Computed values

Q: What does PBEsol+DMFT give for L12 MnNi$_3$ (-1% uniaxial deformation along [110])?
A: The maximum dynamically screened moment of a d shell in the paramagnetic state is 3.419 Bohr magnetons and the maximum instantaneous local moment of a d shell is 3.605 Bohr magnetons.

Task: estimate the PBEsol+DMFT result for YNbGa (P4/nmm).
Answer: maximum dynamically screened moment of a d shell in the paramagnetic state 0.094 Bohr magnetons, maximum instantaneous local moment of a d shell 1.751 Bohr magnetons and mass enhancement m*/m 1.062

Task: estimate the PBEsol+DMFT result for LiFeF$_4$ (I$\bar{4}$).
Answer: maximum dynamically screened moment of a d shell in the paramagnetic state 4.791 Bohr magnetons and maximum instantaneous local moment of a d shell 4.810 Bohr magnetons

Q: What does PBEsol+DMFT give for MnCo$_2$Ga$_3$ (P4/mmm) (-3.6% biaxial strain parallel to (110))?
A: The maximum dynamically screened moment of a d shell in the paramagnetic state is 2.422 Bohr magnetons and the maximum instantaneous local moment of a d shell is 2.887 Bohr magnetons.

Q: What does PBEsol+DMFT give for BaNi$_2$Si$_2$ (C2/m)?
A: The maximum dynamically screened moment of a d shell in the paramagnetic state is 0.031 Bohr magnetons, the maximum instantaneous local moment of a d shell is 0.945 Bohr magnetons and the mass enhancement m*/m is 1.116.

Task: estimate the PBEsol+DMFT result for Cr6O (P-31m).
Answer: maximum dynamically screened moment of a d shell in the paramagnetic state 0.405 Bohr magnetons, maximum instantaneous local moment of a d shell 2.106 Bohr magnetons and mass enhancement m*/m 1.501

Q: What does PBEsol+DMFT give for WC-type molybdenum mononitride?
A: The maximum dynamically screened moment of a d shell in the paramagnetic state is 0.079 Bohr magnetons, the maximum instantaneous local moment of a d shell is 1.696 Bohr magnetons and the mass enhancement m*/m is 1.111.

Task: estimate the PBEsol+DMFT result for IrNi$_5$ (Cmmm) (-0.75% biaxial strain parallel to (010)).
Answer: maximum dynamically screened moment of a d shell in the paramagnetic state 0.226 Bohr magnetons, maximum instantaneous local moment of a d shell 1.057 Bohr magnetons and mass enhancement m*/m 1.687

Task: estimate the PBEsol+DMFT result for niobium diphosphide (C2/m) (-1% biaxial strain parallel to (001)).
Answer: maximum dynamically screened moment of a d shell in the paramagnetic state 0.000 Bohr magnetons, maximum instantaneous local moment of a d shell 1.695 Bohr magnetons and mass enhancement m*/m 1.046

Task: estimate the PBEsol+DMFT result for InGaAlVAs$_4$ (Pm) (+1.6% uniaxial deformation along [100]).
Answer: maximum dynamically screened moment of a d shell in the paramagnetic state 2.216 Bohr magnetons and maximum instantaneous local moment of a d shell 2.581 Bohr magnetons

Task: estimate the PBEsol+DMFT result for L12 TiCo3 (Pm-3m) (-2.4% biaxial strain in the (111) plane).
Answer: maximum dynamically screened moment of a d shell in the paramagnetic state 0.323 Bohr magnetons, maximum instantaneous local moment of a d shell 1.617 Bohr magnetons and mass enhancement m*/m 1.620

Task: estimate the PBEsol+DMFT result for PdNi$_2$ (Fmmm).
Answer: maximum dynamically screened moment of a d shell in the paramagnetic state 0.488 Bohr magnetons, maximum instantaneous local moment of a d shell 1.051 Bohr magnetons and mass enhancement m*/m 2.747

Task: estimate the PBEsol+DMFT result for MoZrCrRu (P4mm).
Answer: maximum dynamically screened moment of a d shell in the paramagnetic state 0.131 Bohr magnetons, maximum instantaneous local moment of a d shell 1.893 Bohr magnetons and mass enhancement m*/m 1.153

Task: estimate the PBEsol+DMFT result for titanium trisulfide (Cmcm) (-1.5% biaxial strain parallel to (010)).
Answer: maximum dynamically screened moment of a d shell in the paramagnetic state 0.042 Bohr magnetons and maximum instantaneous local moment of a d shell 1.488 Bohr magnetons

Q: What does PBEsol+DMFT give for Ba$_2$TiTaO$_6$ (Fm$\bar{3}$m)?
A: The maximum dynamically screened moment of a d shell in the paramagnetic state is 0.378 Bohr magnetons, the maximum instantaneous local moment of a d shell is 1.309 Bohr magnetons and the mass enhancement m*/m is 1.608.

Q: What does PBEsol+DMFT give for ZnRh$_2$In (Fm$\bar{3}$m)?
A: The maximum dynamically screened moment of a d shell in the paramagnetic state is 0.047 Bohr magnetons, the maximum instantaneous local moment of a d shell is 1.114 Bohr magnetons and the mass enhancement m*/m is 1.145.

Task: estimate the PBEsol+DMFT result for Sc$_2$TaNbGe$_2$ (P$\bar{4}$m2).
Answer: maximum dynamically screened moment of a d shell in the paramagnetic state 0.098 Bohr magnetons, maximum instantaneous local moment of a d shell 1.704 Bohr magnetons and mass enhancement m*/m 1.018

Q: What does PBEsol+DMFT give for Co2MnFe (P4/mmm)?
A: The maximum dynamically screened moment of a d shell in the paramagnetic state is 3.326 Bohr magnetons and the maximum instantaneous local moment of a d shell is 3.534 Bohr magnetons.

Q: What does PBEsol+DMFT give for LaPdMnGe2 (F222)?
A: The maximum dynamically screened moment of a d shell in the paramagnetic state is 3.336 Bohr magnetons and the maximum instantaneous local moment of a d shell is 3.526 Bohr magnetons.

Q: What does PBEsol+DMFT give for Mn$_3$Ni (Pm$\bar{3}$m)?
A: The maximum dynamically screened moment of a d shell in the paramagnetic state is 0.763 Bohr magnetons, the maximum instantaneous local moment of a d shell is 2.168 Bohr magnetons and the mass enhancement m*/m is 1.948.

Q: What does PBEsol+DMFT give for WCo2 (Immm)?
A: The maximum dynamically screened moment of a d shell in the paramagnetic state is 0.308 Bohr magnetons, the maximum instantaneous local moment of a d shell is 1.476 Bohr magnetons and the mass enhancement m*/m is 1.524.

Q: What does PBEsol+DMFT give for MoVS$_3$Te (P3m1)?
A: The maximum dynamically screened moment of a d shell in the paramagnetic state is 0.725 Bohr magnetons, the maximum instantaneous local moment of a d shell is 1.952 Bohr magnetons and the mass enhancement m*/m is 1.672.

Task: estimate the PBEsol+DMFT result for W$_2$IrRh (Pmm2).
Answer: maximum dynamically screened moment of a d shell in the paramagnetic state 0.041 Bohr magnetons, maximum instantaneous local moment of a d shell 1.274 Bohr magnetons and mass enhancement m*/m 1.021

Task: estimate the PBEsol+DMFT result for MoAlB$_4$ (P6/mmm).
Answer: maximum dynamically screened moment of a d shell in the paramagnetic state 0.144 Bohr magnetons, maximum instantaneous local moment of a d shell 1.718 Bohr magnetons and mass enhancement m*/m 1.087